DFT results

| Crystal | Space group | Case | Functional | Remark | Result |
|---|---|---|---|---|---|
| CH2CHC(O)CHCHCCH* + O* → CHCHC(O)CHCHCCH* + OH* step on the (110) surface of Mo | - | - | r2SCAN+rVV10//rev-vdW-DF2 | not checked against measurements | reaction energy with each species adsorbed separately 0.50 eV |
| PH3/Cu(111), clean surface | - | 1.14 intact molecules per nm² | r2SCAN+rVV10 | - | distortion energy of the surface on adsorption 0.04 eV; ΔE_def of the adsorbate 0.04 eV; adsorbate-surface interaction energy relative to the deformed fragments -1.05 eV; nonlocal dispersion component of E_ads -0.22 eV; ΔZPVE upon adsorption 0.07 eV; largest harmonic wavenumber of the adsorbed species 2414 1/cm |
| WF6 adsorbed on W(110) | - | - | optB88-vdW//rev-vdW-DF2 | the same calculation in rev-vdW-DF2 missed its lab check; an adsorbed state has a lower form, perhaps behind a barrier; some starts fell apart, so it may be short-lived | binding energy to the surface (negative if bound) -1.32 eV; energy of formation from W(s), HF(g) and H2(g) -4.55 eV |
| gas-phase reaction IrCl(CO)2 + NH3 → Ir(NH2)(CO)2 + HCl | - | - | transition-state theory on ωB97M-V//PBE0-D3(BJ) | not checked against measurements; the saddle lies below the separated products; a lower saddle may have been missed; the barrier from the reactants' complex may be much higher | log10 of the effective first-order rate constant in s⁻¹ for 100 Pa of coreactant at 200 °C -3.3; log10 of the effective first-order rate constant in s⁻¹ for 100 Pa of coreactant at 300 °C -2.3; log10 of the effective first-order rate constant in s⁻¹ for 100 Pa of coreactant at 400 °C -1.6 |
| cubic RuTi | Pm-3m | vacancy-mediated migration of Al, Ti sublattice, paired with V_Ti, rich limits at the elemental references or the onset of spontaneous vacancy formation, other compounds not considered | r²SCAN | this method missed its lab check; an upper bound; diffusion in real samples may be far faster | activation energy for diffusion including vacancy formation in the ruthenium-rich limit 5.03 eV; activation energy for diffusion including vacancy formation in the titanium-rich limit 6.72 eV |
| product adduct in the gas-phase ligand-exchange reaction of In(CH3)3 with AlH3 to give InH(CH3)2 and AlH2(CH3) | - | singlet spin state | r2SCAN-D4//ωB97X-D3(BJ) | not checked against measurements | enthalpy change from the free reactants at 298 K -156.1 kJ mol⁻¹ |
| gaseous W(SiH3)Cl4 | - | - | ωB97M-V//ωB97X-D3(BJ) | - | multiplicity of the electronic ground state 2 |
| c-Si | - | Sb–vacancy pair (E center) (VSi–SbSi), charge -2, spin 1/2, about D3d symmetry, nucleus: Si with 3 Si at 2.34 to 2.39 Å and 1 Sb at 2.82 Å, with the most spin, mean of 6 alike | DD-PBE0 on HSE06 geometries | probably depends on the cell's size; sensitive to the k-mesh | integrated spin magnetization in the atom's Voronoi volume 0.067 electrons |
| the aqueous cleavage of the Ti-N bond of Ti(OH)3-NHTi(OH)3 (a cluster model of the oxidised surface of a nitride of Ti) by NH2OH (by its O) | - | 3 further explicit waters, etchant at 1 mol/L, a path on which the metal first binds the new group | LC-ωPBE-D3(BJ)/SMD//B3LYP-D4 | this method missed its lab check; includes the metal's uptake of water; the metal may hold too few waters; forms with a further bridge, which can be much lower, were left out | G(reactant complex) − G(separated reactants) at 25 °C -15.2 kJ mol⁻¹; Gibbs energy change at 25 °C from the separated reactants to the first intermediate (bond uncleaved, metal bearing a new group other than water) -4.4 kJ mol⁻¹; second-intermediate free energy referenced to the free reactants (bond not yet broken, entering group other than water bonded to the metal, 25 °C) -38.1 kJ mol⁻¹; product-complex free energy at 25 °C, referenced to the free reactants -96.6 kJ mol⁻¹ |
| am-InGaZnO4 | - | O atom (bonded to 2 Ga and 1 Zn; to 2 Ga and 2 Zn without the defect; 2.74 Å from the defect) at an O vacancy holding two H (charge 0; as two H on metals; the missing O was bonded to 1 In and 2 Ga; nearest metals Ga at 2.0 Å, Ga at 2.0 Å, In at 2.4 Å, Zn at 2.9 Å and Zn at 3.0 Å) | r²SCAN | such values missed their lab check; a learned potential made the glass | ¹⁷O quadrupolar coupling constant C_Q 3.55 MHz; EFG tensor asymmetry 0.41 |
| MgO | Fm-3m | Cu on Mg's site, charge -1, no free-carrier scattering, 1e20 defects/cm³, 300 K, relaxation-time approximation | PBEsol (partly with r2SCAN force constants) + T-matrix and Boltzmann transport | the same calculation in r2SCAN missed its lab check on dopants that give free carriers; the defect's scattering is probably a little low | ν at 50% cumulative κ_L 6.5 THz; phonon mean free path at 50% cumulative thermal conductivity 28 nm |
| short-circuited capacitor of tetragonal P4mm BaTiO3(001) with TiN(001) electrodes | - | 16 cation planes thick, ending in TiO2 below and BaO above, rock-salt TiN strained to fit the film, abrupt single-domain model, polarized toward the top interface | PBEsol with a finer k-mesh on r2SCAN+rVV10 geometries | the same calculation in HSE06 missed its lab check; the electrode is strained by up to 6.1%; carriers spilled into the film in r2SCAN+rVV10, so barriers and fields reflect a pinned band edge, not the interface | electron Schottky barrier height with polarization pointing away from the interface -0.01 eV; Φ_n (P pointing toward the interface) -0.15 eV; depth of the valence-band maximum below the electrode Fermi level (P away from the interface) 1.83 eV; hole Schottky barrier height with polarization pointing toward the interface 1.97 eV |
| hydroxylated monoclinic HfO2(-111), with 2.3 terminal OH and 2.3 bridging OH per nm² | - | surface O atom (bonded to Hf, and to Hf of the adsorbate; level with the adsorbate-free surface's top heavy atom) beside the adsorbed product of the step (O)2Hf(NEtMe)2* + H2O → (O)2Hf(NEtMe)(OH)* + HNEtMe (earlier: Hf(NEtMe)4 binds at O-H and loses NEtMe as HNEtMe, then the grafted group loses NEtMe as HNEtMe to another O-H), coverage 0.76 per nm² | r2SCAN+rVV10 | the product may have lower forms | r(O-Hf) 2.02 Å; surface–adsorbate O–Hf bond length 1.91 Å |
| CH2NH adsorbed on Si-terminated ZrSi2(021) (axes c < a < b) | - | - | RPBE//rev-vdW-DF2 | the same calculation in rev-vdW-DF2 missed its lab check on binding energies | ΔG of adsorption at 200 °C and a pressure of 10 Pa, harmonic adsorbate model 0.20 eV; ΔG of adsorption at 300 °C and a pressure of 10 Pa, harmonic adsorbate model 0.48 eV; ΔG of adsorption at 400 °C and a pressure of 10 Pa, harmonic adsorbate model 0.75 eV |
| sapphire (Al2O3) | - | O-site P (PO) | HSE06 | an unsure finite-size correction; the carriers may be the host's own; a charge may not be stable; the host's gap may be too narrow; not checked against measurements | ε(7+/5+) − E_v 0.78 eV; E_c − ε(7+/5+) 7.33 eV |
| α-cristobalite SiO2(101) with 4.9 single silanols per nm² | - | band of the skeletal bend at CH bonded to two C and Hf (mixed with the bend of CH bonded to two C and Hf; skeletal bend at Hf bonded to five C, two N and O; the higher in wavenumber of 2 such; 2 modes per cell) at the reacting site after the step O-H* + HfCp(NMe2)3 → O-Hf(C5H5)(NMe2)2* + HNMe2, 1.6 nm² cell | rev-vdW-DF2 | such values missed their lab check in r2SCAN+rVV10; the product may have lower forms | intensity-weighted average harmonic wavenumber 836 1/cm |
| dissociative electron capture by gaseous BHBr to give BBr + H⁻ | - | - | B2GP-PLYP-D3(BJ)//ωB97X-D3(BJ) | not checked against measurements | thermochemical onset at 0 K 2.34 eV |
| hydroxylated monoclinic ZrO2(-111), with 4.5 bridging OH per nm² | - | surface Zr atom (bonded to 6 O, and to O of the adsorbate; 1.7 Å below the adsorbate-free surface's top heavy atom) beside intact adsorbed EtOH, coverage 0.75 per nm² | r2SCAN ΔSCF on r2SCAN+rVV10 geometries | its lab check passed, but had no case like this; a bond of the surface opens; less sure for a transition metal in a compound | ΔE_B(Zr 3d5/2) relative to the substrate line 0.04 eV; initial-state part of BE(Zr 3d5/2) − BE(substrate Zr 3d5/2) -0.04 eV; final-state contribution to the Zr 3d5/2 core-level shift relative to the substrate peak 0.08 eV |
| the gas-phase reaction SnCl3(hmds) → SnCl3 + hmds | - | hmds: bis(trimethylsilyl)amido | ωB97M(2)//PBE0-D3(BJ) | not checked against measurements | BDE_298 342.3 kJ mol⁻¹ |
| decomposition of surface-bound SiH3CH3 to surface-bound CH3 and SiH3 on silicon-terminated Mo3Si(110) | - | - | harmonic transition-state theory on r2SCAN+rVV10//rev-vdW-DF2 | the same calculation in rev-vdW-DF2 missed its lab check on barriers | log10(k_1/s⁻¹), forward step, T = 200 °C 3.3; log10(k_1/s⁻¹), forward step, T = 300 °C 4.9; log10(k_1/s⁻¹), forward step, T = 400 °C 6.0; log₁₀(k_−1/s⁻¹), reverse step, per site with θ = 1 for each reacting adsorbate, T = 300 °C 5.2; base-10 logarithm of the reactive sticking coefficient at 300 °C 0.0 |
| gas-phase dissociative electron attachment e⁻ + GaH2(OEt) → GaH(OEt)⁻ + H | - | - | ωB97M-V//ωB97X-D3(BJ) | not checked against measurements | thermochemical onset at 0 K 1.78 eV |
| the gas-phase dissociative ionization e⁻ + Rh(acac)(chd) → Rh(chd)⁺ + acac + 2 e⁻ | - | acac: acetylacetonato, chd: 1,3-cyclohexadiene | PBE0-D3(BJ)//ωB97X-D3(BJ) | not checked against measurements | thermochemical onset at 0 K 10.22 eV |
| clean Ru(0001) | - | reaction [C4H10O3P]H* + HfCl4 → [C4H10O3P]HfCl3* + HCl at a full inhibitor layer of butylphosphonic acid (bound by BuPO3H2 → PC4H10O3* + ½ H2; 5.7 per nm²), less one molecule per cell,, surface cell area 1.57 nm² | r2SCAN+rVV10 | not checked against measurements; the reference layer relaxed to a lower form | reaction energy from the separated reactants to the adsorbed products -1.88 eV; reaction energy from the separated reactants to the separated products -1.45 eV |
| SiC (polytype 3C, space group F-43m, dopant Ga, Si-site dopant occupancy 3.7%, concentration 1.8×10²¹ cm⁻³) | - | without spin-orbit coupling, periodic arrangement of neutral dopant atoms, undoped bulk r2SCAN cell dimensions | r²SCAN | not checked against measurements | p/N_A 1 |